Calculated properties

r2SCAN+rVV10 predicts that a freestanding (112̄0)-oriented film of wurtzite GaN (P63mc, 10 cation layers thick) (with 1 HF taken up on each face per 29 Å² cell) (remark: the same calculation in HSE06 missed its lab check; sensitive to the arrangement of H; the k-mesh can miss a band edge) has an ionisation energy from the bulk band edge (mean of both faces) of 7.01 eV.
r2SCAN+rVV10 predicts that a free-standing (101) film of 5 cation layers cut from tetragonal (P42/nmc) Hf0.5Zr0.5O2 (indexed on a 3.6 × 3.6 × 5.2 Å cell, Hf and Zr in alternate planes, bare) (remark: the same calculation in HSE06 missed its lab check; the k-mesh can miss a band edge) has an ionisation energy from the bulk band edge (mean of both faces) of 7.64 eV.
one-shot HSE06 on r2SCAN+rVV10 orbitals and geometries gives a freestanding (100)-oriented tetragonal ZrO₂ (P42/nmc) thin film with a thickness of 8 cation layers (indexed on a 3.6 × 3.6 × 5.2 Å cell, with 3 HF taken up on each face per 37 Å² cell) (remark: not checked against measurements; it may have no barrier to the lower form; sensitive to the arrangement of H; only metastable; the k-mesh can miss a band edge) an ionization energy (IE) on the side with the higher vacuum energy of 8.51 eV, an IP (surface with the lower vacuum level) of 8.18 eV, an electron affinity referenced to the higher of the slab's two vacuum levels of 2.99 eV, a χ (surface with lower E_vac) of 2.65 eV and a computed band gap (counting any surface states) of 5.52 eV.
HSE06 on r2SCAN+rVV10 geometries predicts that a polar o-phase (Pca21) HfO₂ (100) film with 6 layers of metal ions and vacuum on both sides (polar axis c, with 1 × (3 O replaced by 2 N) on each face per 25 Å² cell) (remark: not checked against measurements; the k-mesh can miss a band edge) has an ionisation energy (mean of both faces) of 6.81 eV, a mean electron affinity of the two faces of 2.64 eV and a computed band gap (counting any surface states) of 4.18 eV.
one-shot HSE06 on r2SCAN+rVV10 orbitals and geometries predicts that a free-standing (100) film of 8 cation layers cut from anatase (I41/amd) TiO2 (2×1 cell, with 10 H2O taken up on each face per 72 Å² cell) (remark: not checked against measurements; some molecules are loosely bound and turn easily; sensitive to the arrangement of H; the k-mesh can miss a band edge) has an ionisation energy (mean of both faces) of 7.10 eV.
r2SCAN+rVV10 predicts that a free-standing SnO₂(101) thin film (rutile, P42/mnm, 10 cation layers) (bare) (remark: the same calculation in HSE06 missed its lab check; the k-mesh can miss a band edge) has an ionisation energy from the bulk band edge (mean of both faces) of 7.79 eV.
one-shot HSE06 on r2SCAN+rVV10 orbitals and geometries predicts that a β-Ga₂O₃ film (C2/m phase, (001) orientation, free-standing, 6 cation layers) (indexed on a 12.2 × 3.0 × 5.8 Å cell, 2×1 cell, with 1 H2O taken up on each face per 37 Å² cell) (remark: this method missed its lab check; sensitive to the arrangement of H; the k-mesh can miss a band edge) has an ionisation energy from the bulk band edge (mean of both faces) of 7.97 eV.
one-shot HSE06 on r2SCAN+rVV10 orbitals and geometries predicts that an unsupported (100) thin film of fluorite-structured CeO₂ (Fm-3m) with 7 cation layers (bare) (remark: not checked against measurements; the k-mesh can miss a band edge) has an ionisation energy (mean of both faces) of 7.78 eV.
r2SCAN+rVV10 predicts that free-standing α-Al₂O₃ in the corundum structure (R3̄c, (112̄0) slab, thickness = 6 cation layers) (indexed on a 4.8 × 4.8 × 13.0 Å cell, at +2% biaxial strain, bare) (remark: the same calculation in HSE06 missed its lab check; the k-mesh can miss a band edge) has an ionisation energy from the bulk band edge (mean of both faces) of 8.60 eV.
r2SCAN+rVV10 predicts that a free-standing (-111) film of 6 cation layers cut from monoclinic (P21/c) HfO2 (bare, doped with 1 Y for Hf and 1 interstitial H per 44 Å² cell, dopants in the middle layers) (remark: not checked against measurements; the k-mesh can miss a band edge) has an ionization energy (IE) on the side with the higher vacuum energy of 6.84 eV, an IP (surface with the lower vacuum level) of 6.70 eV, an electron affinity referenced to the higher of the slab's two vacuum levels of 2.66 eV, a χ (surface with lower E_vac) of 2.52 eV and a computed band gap (counting any surface states) of 4.18 eV.
one-shot HSE06 on r2SCAN+rVV10 orbitals and geometries gives a freestanding (101)-oriented tetragonal HfO₂ (P42/nmc) thin film with a thickness of 6 cation layers (indexed on a 3.6 × 3.6 × 5.2 Å cell, bare, doped with 1 Al for Hf and 1 F for O per 45 Å² cell, dopants in the middle layers) (remark: not checked against measurements; the doped film is only metastable; the k-mesh can miss a band edge) an ionization energy (IE) on the side with the higher vacuum energy of 8.01 eV, an IP (surface with the lower vacuum level) of 7.83 eV, an electron affinity referenced to the higher of the slab's two vacuum levels of 2.17 eV, a χ (surface with lower E_vac) of 1.99 eV and a computed band gap (counting any surface states) of 5.84 eV.
one-shot HSE06 on r2SCAN+rVV10 orbitals and geometries predicts that a freestanding (0001)-oriented film of wurtzite ZnO (P63mc, 4 cation layers thick) (2×2 cell, with 1 × (O²⁻ added on the positive face and O²⁻ taken off on the negative face) per 36 Å² cell) (remark: this method missed its lab check; the k-mesh can miss a band edge) has an ionisation energy from the bulk band edge (polarisation's positive face) of 7.80 eV and a bulk-based ionization potential (IP) of the negative polar face of 7.84 eV.